Simulation summary

Formula, Symmetry, System, Functional, Remark, Result
(101) surface of α-cristobalite SiO₂ with 4.9 Q³ silanols/nm², -, "band of the twist of CH2 bonded to C and N (mixed with the wag of CH2 bonded to two C; the higher in wavenumber of 2 such; one mode per cell) at the reacting site after the step O-H* + SiMe3(NC4H8) → O-SiMe2(NC4H8)* + CH4, lateral cell size 1.6 nm²", r²SCAN+rVV10, the product may have lower forms, share of the assigned vibration in the band 57 %
reaction TiCpCl3* → TiCl3* + (Cp)* on Si/Ti-terminated Ti5Si3(0001), -, -, rev-vdW-DF2, the program warned about an electronic state; it probably has a faster way to split; the saddle is mainly another motion than the bond's breaking, "r(Ti···C) of the scissile bond in the transition structure 2.25 Å; rigid-slab imaginary frequency at the first-order saddle point, given as a positive number 101 1/cm; net charge on the adsorbate at the saddle point (Bader partitioning) -0.89 e; ΔE_ZPE‡ for the forward reaction -0.09 eV"
an O vacancy near the interface of amorphous HfO2 on amorphous InGaZn4O7, -, 1.8 Å into the amorphous InGaZn4O7 from interface 1, TASK, one site in one model; one charge is only metastable; the glass itself may hold the carrier; a lower structure may be missing; the same calculation in HSE06 missed its lab check, defect level (+2/0) above EV of a-InGaZn₄O₇ 2.43 eV
phosphorus interstitial in the subsurface region of Cu(100), -, "1.7 P atoms/nm², lowest-energy site 2.15–4.3 Å below the surface", BEEF-vdW on rescaled rev-vdW-DF2 geometries, the same calculation in rev-vdW-DF2 missed its lab check on pure metals, formation energy of absorbed P from gas-phase PH₃ with 3/2 H₂(g) as by-product (negative means exothermic) 1.79 eV; relative energy vs. surface P 2.67 eV
"Si-C bond rupture in the SiF₃-C₂H₅ model cluster by F⁻(aq), representing a pristine or plasma-processed low-k film", -, "1 M etchant, 3 more waters treated explicitly, associative channel", PBE0-D3(BJ)/SMD//B3LYP-D4, this method missed its lab check, ΔG‡ at 25 °C (maximum rise in G from the reactants or any prior on- or off-path minimum) 126.5 kJ mol⁻¹; log10 of the reaction rate per bond in 1/s from the Eyring equation at 25 °C with 1 M etchant -9.4
molybdenum disilicide (MoSi₂), I4/mmm, "off-stoichiometric, +0.2 at.% Si", r²SCAN + dilute-defect thermodynamics, this method missed its lab check on diffusion in compounds; a lower path may exist; uses lower magnetic states in which it wasn't relaxed; may not be converged with the cell's size, "effective diffusion activation energy, Mo vacancy mechanism, c direction, 300 °C, including vacancy formation and migration 7.55 eV; apparent c-axis diffusion activation energy at 300 °C, Mo antisite–vacancy complex mechanism, formation plus migration 13.72 eV; effective activation energy for divacancy-mediated diffusion along the c axis at 300 °C (formation + migration) 7.71 eV"
zinc-blende boron nitride, -, substitutional gadolinium impurity at the boron site (Gd_B), HSE06, not converged with the cell's size, ZPL of the conduction-band-to-defect transition (initial charge state +1) 5.45 eV; lattice relaxation energy for electron capture by the +1 charge state 0.65 eV; avg. phonon energy (e⁻ capture at q = +1) 102 meV; classical barrier for electron capture by multiphonon emission at a center of charge +1 8.82 eV; emission peak energy for radiative electron capture in charge state +1 4.80 eV; photoluminescence linewidth at 300 K for recombination of a conduction-band electron with the defect in charge state +1 0.62 eV
"Se at the site of a nitrogen dangling bond with two Ga neighbours and one Al neighbour, near a Si₃N₄–polar Al₀.₂₅Ga₀.₇₅N interface", -, "at a depth of 1.1 Å in Al₀.₂₅Ga₀.₇₅N, measured from interface 2 between its N face (0001̄) and Si₃N₄", r2SCAN, one site in one model; includes a wider rearrangement of the stack; not checked against measurements, passivation reaction energy (negative if exothermic) exchanging atoms with trigonal Se and N2 molecules (Fermi level at mid-gap of Al0.25Ga0.75N) -2.22 eV
an intermediate of the gas-phase protolysis TiCpCl3 + N2H4 → Ti(NH2NH)CpCl2 + HCl, -, "singlet, whose only reacting bonds are the old H-N and the new Ti-N", ωB97X-D3(BJ), -, r(H–Cl) for the bond made in the reaction 2.03 Å; hydrogen-chlorine bond order from Mayer analysis for the bond that the reaction forms 0.25
a-GeSe₂, -, "reaction Se-Se + CH3OH → Se-OCH3 + H-Se of one molecule with one Se-Se bond, at one 2.35 Å bond picked as typical, with the attacked Se bonded to 1 Se and 1 Ge, and the leaving Se to 1 Se and 1 Ge at an angle of 97° to the bond, at the transition state", r²SCAN+rVV10, a learned potential made the glass, "ν_imag (rest of the glass frozen) 363 1/cm; distance between the attacked and leaving Se atoms 3.27 Å; Se···O separation of the attacked centre and the guest molecule's O 1.92 Å; O–H distance (O from the molecule, H the transferred atom) 1.18 Å; distance of the transferred hydrogen atom from the leaving selenium atom 1.76 Å"
protonolysis reaction VOCl₃(g) + H₂O₂(g) → VO(OOH)Cl₂(g) + HCl(g), -, -, ωB97X-D3(BJ), -, "V-O distance (new bond, first product) 1.77 Å; V-O Mayer BO (bond formed, product 1) 1.22; q_Hirshfeld(V) in product 1 0.48 e; H-Cl bond length in the second product (bond formed by the reaction) 1.28 Å; Mayer's bond order for the new hydrogen-chlorine bond in the second-listed product 0.99"
rhenium (Re), P6₃/mmc, Mg in solid solution, RPBE on r²SCAN geometries, the same calculation in r2SCAN missed its lab check on differences between solutes, "activation energy for vacancy-mediated diffusion at equilibrium, referenced to the most stable site 4.51 eV"